First-principles data

Co2Ca2Ge2N (C2/m, monoclinic) by r²SCAN + SOC -> orbital contribution to the Co magnetic moment with spins oriented along [0.44 0.75 1] 0.066 Bohr magnetons, orbital contribution to the Co magnetic moment with spins oriented along [0.81 1 −0.53] 0.055 Bohr magnetons
Bi2IrZr3Hf3 (P-62m, hexagonal) by DFT (r2SCAN) -> EFG tensor eigenvalue Vzz for Bi -2.79 ×10²¹ V/m², magnitude of the Bi quadrupole coupling constant 28.5 MHz, highest Bi NQR frequency 4.74 MHz
Au2Cu8Ni (C2/m, monoclinic), 197Au Mössbauer effect by DFT (r2SCAN) -> Mössbauer quadrupole splitting of gold -0.21 mm/s, EFG tensor eigenvalue Vzz for Au -1.96 ×10²¹ V/m², asymmetry parameter η of the Au EFG tensor 0.31
hexagonal boron nitride (0001) with a cubic lead selenide (111) overlayer by r²SCAN+rVV10 with HSE06 band edges (remark: this method missed its lab check) -> conduction band offset (PbSe relative to BN) -2.56 eV
Au2ZnF8 (P4/mcc, tetragonal), 197Au Mössbauer effect by DFT (r2SCAN) -> Mössbauer quadrupole splitting of gold -2.54 mm/s, EFG tensor eigenvalue Vzz for Au -23.8 ×10²¹ V/m², asymmetry parameter η of the Au EFG tensor 0.15
PaZrI6 (P-31m) by r²SCAN+rVV10 shifted to the HSE06 gap -> direct absorption coefficient at 589 nm 2.8 per μm
AgNO3 (Pbca), holes by r²SCAN + SOC -> maximum PF/τ at 600 K 8.0 ×10¹⁰ W/(m K² s), maximum PF/τ at 900 K 9.4 ×10¹⁰ W/(m K² s)
junction between silicon and Sn0.125Ge0.875 (substrate: Ge(001)) by HSE06 + SOC (remark: the electron barrier from the first layer into the second missed its lab check) -> calculated Eg(Ge0.875Sn0.125) 0.461 eV
Ni2Mn3Y (Amm2, orthorhombic) by DFT (r2SCAN) -> log-log slope of magnetic moment versus volume 0.73, modulus of hydrostatic compression 95.5 GPa
IrCr (Cmmm, orthorhombic) by DFT (r2SCAN) -> magnitude of the Ir quadrupole coupling constant 158 MHz, highest Ir NQR frequency 83.6 MHz
PtPd2Y3 (P21/m, monoclinic) by DFT (r2SCAN) -> EFG tensor eigenvalue Vzz for Pt -17.6 ×10²¹ V/m², asymmetry parameter η of the Pt EFG tensor 0.74
Ni5Fe4 (I4/mmm, tetragonal) by r²SCAN + SOC -> magneto-crystalline anisotropy energy density K_MCA 0.60 MJ/m³, magnetocrystalline anisotropy energy 0.042 meV per magnetic atom, μ₀H_a 0.83 T, hardness parameter κ 0.48, theoretical maximum energy product 652 kJ/m³
PtYAs (P63/mmc, hexagonal) by r²SCAN + SOC (remark: The undoped crystal's own electrons and holes change the coefficient by 10 μV/K or more up to 10²¹ per cm³ at 300 K, up to 10²¹ at 600 K and up to 10²¹ at 900 K, and the second set's often at heavier doping and lower temperature too. Those values, of which some even have their sign reversed, hang on the overlap, and on giving electrons and holes the same relaxation time. r2SCAN can close a real gap) -> thermoelectric power of the undoped crystal at 300 K with density-of-states scattering -9 μV K⁻¹, thermoelectric power of the undoped crystal at 900 K with density-of-states scattering -8 μV K⁻¹
AuPtSrBa (P3m1, trigonal), 197Au Mössbauer effect by DFT (r2SCAN) -> Mössbauer quadrupole splitting of gold -5.14 mm/s, EFG tensor eigenvalue Vzz for Au -48.5 ×10²¹ V/m², asymmetry parameter η of the Au EFG tensor 0.00
CuPd5Ti2 (I4/mmm, tetragonal) by r²SCAN + SOC -> magneto-crystalline anisotropy energy density K_MCA 0.049 MJ/m³, magnetocrystalline anisotropy energy 0.018 meV per magnetic atom
Mg2Hg2RuO6 (C2/m) by DFT (r2SCAN) -> magnitude of the Hg quadrupole coupling constant 644 MHz, highest Hg NQR frequency 323 MHz